{"formula": "ordered Sn0.75Si0.25O2", "sg": "Cmmm", "xc": "HSE06", "calculated smallest direct gap [eV]": 3.086}
{"formula": "fluorite-type AuIn2", "xc": "r²SCAN", "elastic constant C44 [GPa]": 25.15, "Poisson's ratio (Hill average)": 0.355, "longitudinal speed of sound in a polycrystal [km/s]": 3.138, "transverse speed of sound in a polycrystal [km/s]": 1.488, "elastic Debye temperature [K]": 173.6, "expt.": "Debye temperature 187 K (CaF2 type, calorimetric, extrapolated to 0 K)"}